According to r2SCAN, Sn substituting for Al in Zr-Al-Pb compound Zr5AlPb2 [C2/c, monoclinic] (1-in-4 replacement) has a substitution energy of -0.31 eV.
At the r2SCAN level, Zn substituting for Cu in Ni-Cu-Al compound NiCuAl2 [Fm-3m, cubic] (1-in-8 replacement) shows a substitution energy of 0.89 eV.
At the N12 level, Pd substituting for Au in Zr-Au-Al compound Zr2AuAl2 [P4/mbm, tetragonal] (1-in-8 replacement) (remark: doubtful: it includes the strain energy of another functional's geometry) shows a substitution energy of -0.36 eV.
According to r2SCAN, Au substituting for Pt in Hf-Pt-Sn compound Hf6PtSn [Pm-3, cubic] (1-in-4 replacement) has a substitution energy of 0.91 eV.
At the r²SCAN+D3(BJ) level, Ge substituting for Ga in SrZn3Ga [I4mm] (1 in 5) shows a substitution energy of -0.32 eV.
At the r²SCAN+D3(BJ) level, Ga substituting for Sn in S3SeSnZr [Pmn2_1, orthorhombic] (1-in-4 replacement) shows a substitution energy of 0.65 eV.
According to r2SCAN, I substituting for S (site 6 of 8) in ZnS (zinc sulfide) [P3m1, trigonal] (1-in-24 replacement) has a substitution energy of 3.21 eV.
At the r²SCAN+rVV10+SOC level, Pb substituting for Ga (next to 3 As and 1 P) in Ga7P4As3 [Imm2] (1 in 14) shows a substitution energy of 2.32 eV.
According to vdW-DF-cx, In substituting for Au in Sr-Pt-Au compound Sr3Pt7Au2 [C2/m, monoclinic] (1-in-6 replacement) (remark: doubtful: it includes the strain energy of another functional's geometry) has a substitution energy of -0.20 eV.
According to r2SCAN, Sn substituting for As (next to 4 Ga) in In3Ga5As8 (indium gallium arsenide) [Fmm2, orthorhombic] (1-in-16 replacement) has a substitution energy of 1.61 eV.
At the r²SCAN+SOC level, Sc substituting for Hf in Hf-Rh-Pt-Al compound HfRhPtAl [I-4m2, tetragonal] (1-in-8 replacement) (remark: doubtful: it includes the strain energy of another functional's geometry) shows a substitution energy of -0.37 eV.
At the HSE06 level, Fe substituting for Cu in Hf-Rh-Cu compound Hf4RhCu [P4/mmm, tetragonal] (1-in-4 replacement) shows a substitution energy of 1.33 eV.
According to PET-OMAD-S (machine-learned potential), Tl substituting for Al in SrRhAl4Si2 [P4/mmm] (1 in 16) has a substitution energy of 1.41 eV.
According to PET-OMat-S (machine-learned potential), Mo substituting for Ni in PdNiGe (palladium nickel germanide) [P4/nmm, tetragonal] (1-in-8 replacement) has a substitution energy of 2.08 eV.
At the HSE06 level, Hf substituting for U in UWB4 [Cmmm] (1 in 4) (remark: doubtful: it includes the strain energy of another functional's geometry) shows a substitution energy of 0.70 eV.
At the r²SCAN+rVV10 level, Fe substituting for Zr in B1 NZr (1-in-16 replacement) shows a substitution energy of 3.71 eV.
At the SevenNet-l3i5 (machine-learned potential) level, Al substituting for Mg (11-fold site) in Mg4Ag2Cu [R-3m] (1 in 16) shows a substitution energy of 0.01 eV.
At the PBEsol level, Rh substituting for Pt in L12 PtNi3 [Pm-3m] (1 in 8) shows a substitution energy of 0.43 eV.
According to r2SCAN, W substituting for Ta in TaFeSi [Pnma] (1 in 8) has a substitution energy of 0.90 eV.
At the PBEsol level, Be substituting for Cu (site 1 of 2) in AsCu3Se4 [I-42m, tetragonal] (1-in-12 replacement) shows a substitution energy of -0.70 eV.
At the PBEsol level, Lu substituting for Bi (site 2 of 2) in triclinic BiO4Ta (1-in-4 replacement) shows a substitution energy of -5.70 eV.
According to HSE06, Pd substituting for Sn in K2NiF4-type Ba2O4Sn (1-in-5 replacement) (remark: doubtful: two programs disagree under PBEsol) has a substitution energy of 4.22 eV.
According to rMS-RPBEl, As substituting for C (site 6 of 6) in C3GeSi3Sn [P1, triclinic] (1-in-12 replacement) (remark: doubtful: it includes the strain energy of another functional's geometry) has a substitution energy of 0.57 eV.
According to r2SCAN, Al substituting for Si (site 1 of 3) in C5GeSi5Sn [P3, trigonal] (1-in-15 replacement) has a substitution energy of 0.99 eV.
According to r2SCAN, Se substituting for O (next to 2 Si) in K2NiF4-type Ca2O4Si [I4/mmm, tetragonal] (1-in-20 replacement) has a substitution energy of 8.02 eV.
At the TPSS level, Pt substituting for B in zinc-blende BP [F-43m] (1 in 27) (remark: doubtful: it includes the strain energy of another functional's geometry) shows a substitution energy of 3.24 eV.
At the r2SCAN level, O substituting for N (site 8 of 8) in Hf2Zr5TaN8 (hafnium zirconium tantalum nitride) [P1, triclinic] (1-in-16 replacement) shows a substitution energy of -1.75 eV.
According to r2SCAN, Nb substituting for Mn (next to 7 Al and 5 Mn) in gamma2-Al8Mn5 [R3m, rhombohedral] (1-in-10 replacement) (remark: doubtful) has a substitution energy of -0.08 eV.
According to r²SCAN+D3(BJ)-ATM, Hf substituting for Ti in Ti4TaN4 (titanium tantalum nitride) [I4/m, tetragonal] (1-in-16 replacement) has a substitution energy of 0.39 eV.
According to LDA, Ga substituting for Si (site 1 of 2) in C4MoSiTi2 [P3m1, trigonal] (1-in-6 replacement) (remark: doubtful: it includes the strain energy of another functional's geometry) has a substitution energy of 0.80 eV.
At the HSE06 level, Mo substituting for W (next to 1 C and 5 N) in CN3NbW3 [Cm, monoclinic] (1-in-9 replacement) (remark: doubtful: it includes the strain energy of another functional's geometry) shows a substitution energy of -0.42 eV.
At the BEEF-vdW level, Ag substituting for Pt in RuPt2Al4 [R-3m] (1 in 8) (remark: doubtful: it includes the strain energy of another functional's geometry) shows a substitution energy of 2.30 eV.